Computed values

## aqueous reaction with reactants SiF(OH)2(CH3) and H2O and products CH4 and SiF(OH)3, in pure water, 1 M undissociated molecules, continuum solvation only
LC-ωPBE-D3(BJ)/SMD//B3LYP-D4 results
remark: checked against only a few measurements
Gibbs energy of reaction at 25 °C: -89.0 kJ/mol

## the aqueous reaction NH3 + SiH(SiH3)3 → Si(NH2)(SiH3)3 + H2, undissociated molecules at 1 mol/L in pure water, no explicit solvent
DLPNO-CCSD(T)/CBS//B3LYP-D4 plus ωB97M-V/SMD solvation results
remark: checked against only a few measurements
Gibbs energy of reaction at 25 °C: 2.4 kJ/mol

## forward reaction of the aqueous equilibrium Si(OH)(CH3)2(OSi(OH)3) + H2O ⇌ Si(OH)2(CH3)2 + Si(OH)4, in pure water, 1 M undissociated molecules, continuum solvation only
ωB97M-V/SMD//B3LYP-D4 results
remark: checked against only a few measurements
Gibbs energy of reaction at 25 °C: 3.6 kJ/mol
electronic energy of reaction: 22.8 kJ/mol

## solution-phase reaction HCl + Sc(OH)2(NHSc(OH)2(H2O))(H2O) → Sc(OH)2(NH2)(H2O) + ScCl(OH)2(H2O) (H2O solvent), in pure water, 1 M undissociated molecules, continuum solvation only
PBE0-D3(BJ)/SMD//B3LYP-D4 results
remark: checked against only a few measurements
Gibbs energy of reaction at 25 °C: -113.9 kJ/mol

## the aqueous reaction NH3 + Ge(OH)2(GeH3)2 → GeH4 + Ge(OH)2(NH2)(GeH3), undissociated molecules at 1 mol/L in pure water, no explicit solvent
ωB97M-V/SMD//B3LYP-D4 results
remark: checked against only a few measurements
Gibbs energy of reaction at 25 °C: 4.7 kJ/mol
electronic energy of reaction: 14.3 kJ/mol

## the aqueous reaction H2O2 + Sn(OH)3(OIn(OH)2(H2O)) → In(OH)2(OOH)(H2O) + Sn(OH)4, undissociated molecules at 1 mol/L in pure water, no explicit solvent
LC-ωPBE-D3(BJ)/SMD//B3LYP-D4 results
remark: checked against only a few measurements
Gibbs energy of reaction at 25 °C: 15.4 kJ/mol

## aqueous reaction with reactants HF and GeH(OH)(GeH3)2 and products GeH4 and GeHF(OH)(GeH3), in pure water, 1 M undissociated molecules, continuum solvation only
r²SCAN-D4/SMD//B3LYP-D4 results
remark: checked against only a few measurements; the continuum hydrates HF too weakly
Gibbs energy of reaction at 25 °C: -49.3 kJ/mol

## aqueous reaction with reactants CH3C(O)OOH and SiH(GeH3)3 and products CH3COOH and SiH(GeH3)2(OGeH3), in pure water, 1 M undissociated molecules, continuum solvation only
ωB97M-V/C-PCM//B3LYP-D4 results
remark: checked against only a few measurements
Gibbs energy of reaction at 25 °C: -406.9 kJ/mol

## conversion of H3PO4 and Si(OH)2(OSiH3)2 to Si(OH)2(OSiH3)(OP(O)(OH)2) and SiH3(OH) in aqueous medium, in pure water, 1 M undissociated molecules, continuum solvation only
DLPNO-CCSD(T)/CBS//B3LYP-D4 plus ωB97M-V/SMD solvation results
remark: checked against only a few measurements
Gibbs energy of reaction at 25 °C: 15.6 kJ/mol

## aqueous reaction with reactants H2O and GaCl2(PH2)(H2O) and products PH3 and GaCl2(OH)(H2O), in pure water, 1 M undissociated molecules, continuum solvation only
LC-ωPBE-D3(BJ)/SMD//B3LYP-D4 results
remark: checked against only a few measurements
Gibbs energy of reaction at 25 °C: -10.7 kJ/mol

## aqueous reaction with reactants H2O and Si(OH)(GeH3)3 and products Si(OH)2(GeH3)2 and GeH4, in pure water, 1 M undissociated molecules, continuum solvation only
PBE0-D3(BJ)/SMD//B3LYP-D4 results
remark: checked against only a few measurements
Gibbs energy of reaction at 25 °C: -68.1 kJ/mol

## aqueous reaction with reactants CH3C(O)OOH and SiH(SiH3)3 and products CH3COOH and SiH(SiH3)2(OSiH3), in pure water, 1 M undissociated molecules, continuum solvation only
ωB97M-V/C-PCM//B3LYP-D4 results
remark: checked against only a few measurements
Gibbs energy of reaction at 25 °C: -481.4 kJ/mol

## Sn(OH)3(OSn(OH)3) + H2O → 2 Sn(OH)4 in water, in pure water, 1 M undissociated molecules, continuum solvation only
r²SCAN-D4/SMD//B3LYP-D4 results
remark: checked against only a few measurements
Gibbs energy of reaction at 25 °C: -11.2 kJ/mol

## solution-phase reaction Sn(OH)3(OSn(OH)3) + H3PO4 = Sn(OH)3(OP(O)(OH)2) + Sn(OH)4 (as written, in water), in pure water, 1 M undissociated molecules, continuum solvation only
PBE0-D3(BJ)/SMD//B3LYP-D4 results
remark: checked against only a few measurements
Gibbs energy of reaction at 25 °C: -16.9 kJ/mol

## the aqueous reaction H2O + [PH(O)2F]⁻ → HF + [PH(O)2(OH)]⁻, undissociated molecules at 1 mol/L in pure water, no explicit solvent
ωB97M-V/C-PCM//B3LYP-D4 results
remark: checked against only a few measurements
Gibbs energy of reaction at 25 °C: 29.2 kJ/mol

## aqueous reaction H9FN6Si4 (SMILES F[Si]12N[SiH]3N[SiH](N[SiH](N3)N1)N2) + H3PO4 → H12FN6O4PSi4 (SMILES N[SiH]1N[SiH]2N[SiH](N1)N[Si](F)(OP(=O)(O)O)N2), in pure water, 1 M undissociated molecules, continuum solvation only
DLPNO-CCSD(T)/CBS//B3LYP-D4 plus ωB97M-V/SMD solvation results
remark: checked against only a few measurements
Gibbs energy of reaction at 25 °C: -136.6 kJ/mol

## Si(OH)3(OSi(OH)3) + H2O → 2 Si(OH)4 in water, in pure water, 1 M undissociated molecules, continuum solvation only
LC-ωPBE-D3(BJ)/SMD//B3LYP-D4 results
remark: checked against only a few measurements
Gibbs energy of reaction at 25 °C: 1.8 kJ/mol

## the aqueous reaction SiF(NH2)2(NHSiH3) + H2O → SiH3(NH2) + SiF(OH)(NH2)2, undissociated molecules at 1 mol/L in pure water, no explicit solvent
LC-ωPBE-D3(BJ)/SMD//B3LYP-D4 results
remark: checked against only a few measurements
Gibbs energy of reaction at 25 °C: -35.8 kJ/mol

## aqueous reaction H3PO4 + Y(OH)2(OSi(OH)3)(H2O) → Y(OH)2(OP(O)(OH)2)(H2O) + Si(OH)4, in pure water, 1 M undissociated molecules, continuum solvation only
ωB97M-V/SMD//B3LYP-D4 results
remark: checked against only a few measurements
Gibbs energy of reaction at 25 °C: -52.4 kJ/mol
electronic energy of reaction: -53.7 kJ/mol

## the aqueous reaction HF + Sn(OH)3(OSn(OH)3) → SnF(OH)3 + Sn(OH)4, undissociated molecules at 1 mol/L in pure water, no explicit solvent
LC-ωPBE-D3(BJ)/SMD//B3LYP-D4 results
remark: checked against only a few measurements; the continuum hydrates HF too weakly
Gibbs energy of reaction at 25 °C: -36.9 kJ/mol

## aqueous-phase reaction between HCl and Ti(NH2)3(NHTi(NH2)3) producing TiCl(NH2)3 and Ti(NH2)4, in pure water, 1 M undissociated molecules, continuum solvation only
DLPNO-CCSD(T)/CBS//B3LYP-D4 plus ωB97M-V/SMD solvation results
remark: checked against only a few measurements
Gibbs energy of reaction at 25 °C: -59.7 kJ/mol

## aqueous-phase process SiF3(CH3) + H3PO4 → CH4 + SiF3(OP(O)(OH)2), in pure water, 1 M undissociated molecules, continuum solvation only
LC-ωPBE-D3(BJ)/SMD//B3LYP-D4 results
remark: checked against only a few measurements
Gibbs energy of reaction at 25 °C: -53.2 kJ/mol

## aqueous reaction H2O + H9N3O2Si3 (SMILES O[Si]1(O)N[SiH2]N[SiH2]N1) → Si(OH)3(NHSiH2NHSiH2NH2), in pure water, 1 M undissociated molecules, continuum solvation only
ωB97M-V/C-PCM//B3LYP-D4 results
remark: checked against only a few measurements
Gibbs energy of reaction at 25 °C: -32.7 kJ/mol

## aqueous-phase reaction between H2O and SiF3(OB(OH)2) producing B(OH)3 and SiF3(OH), in pure water, 1 M undissociated molecules, continuum solvation only
ωB97M-V/SMD//B3LYP-D4 results
remark: checked against only a few measurements
Gibbs energy of reaction at 25 °C: -14.6 kJ/mol
electronic energy of reaction: 1.0 kJ/mol